Computed values

DFT (LDA) predicts that a (11-20)-oriented surface of CaCuP in No. 194 (8.0 Å thick film) (remark: doubtful: it includes the strain energy of another functional's geometry) has a surface energy of 1.30 J/m². DFT-PBE predicts that a (110)-oriented surface of half-Heusler ScAuSn (6.9 Å thick film) has a surface energy of 1.24 J/m². DFT-PBEsol gives the (10-10) surface of MoB2 in P63/mmc (7.6 Å film) a surface energy of 3.12 J/m². rev-vdW-DF2 gives a (001)-oriented surface of C54 TiGe2 (10.9 Å thick film) (remark: doubtful: it includes the strain energy of another functional's geometry) a surface energy of 1.75 J/m². rSCAN gives a (0001)-oriented surface of α-Mg (10.3 Å thick film) (remark: doubtful: it includes the strain energy of another functional's geometry) a surface energy of 0.54 J/m². When Mg (P63/mmc) is measured, the mean surface energy is 0.79 J/m². DFT-PBE predicts that the (110) surface of KI in Pm-3m (15.4 Å film) has a surface energy of 0.12 J/m². Experiment gives KI (Fm-3m) a surface energy of 0.139 J/m² ((001) face, extrapolated to 0 K, cleavage or contact angle). DFT (r2SCAN) predicts that a (100)-oriented surface of Cs2PdI6 in No. 139 (18.5 Å thick film) has a surface energy of 0.13 J/m². DFT (r2SCAN) predicts that a (100)-oriented surface of ordered Hf0.5Ti0.5O2 in No. 119 (7.8 Å thick film) (remark: doubtful: it includes the strain energy of another functional's geometry) has a surface energy of 0.85 J/m². DFT-PBEsol predicts that the (001) surface of Zr2TiC3 in Immm (14.6 Å film) (remark: doubtful: it includes the strain energy of another functional's geometry) has a surface energy of 3.41 J/m². DFT-PBEsol gives a (100)-oriented surface of YSc2InN4 in No. 139 (9.3 Å thick film) a surface energy of 1.02 J/m². DFT-PBE predicts that a (110)-oriented surface of TiRhCoAl in No. 99 (8.5 Å thick film) has a surface energy of 1.67 J/m². rigid-ion Morse (force field) predicts that a (110)-oriented surface of ordered Ge0.5Si0.5O2 in No. 109 (8.6 Å thick film) has a surface energy of 1.87 J/m². MACE-MPA-0 (machine-learned potential) predicts that the (10-10) surface of WCu5 in P6322 (11.6 Å film) has a surface energy of 2.07 J/m². DFT (LDA) gives a (100)-oriented surface of ordered TiSi0.5Ge0.5 in No. 31 (9.2 Å thick film) (remark: doubtful: it includes the strain energy of another functional's geometry) a surface energy of 2.03 J/m². PET-OMat-S (machine-learned potential) gives the (11-20) surface of ZrBeSi in P63/mmc (3.7 Å film) a surface energy of 2.13 J/m². SevenNet-l3i5 (machine-learned potential) predicts that a (10-10)-oriented surface of cinnabar HgTe in No. 152 (6.8 Å thick film) has a surface energy of 0.14 J/m².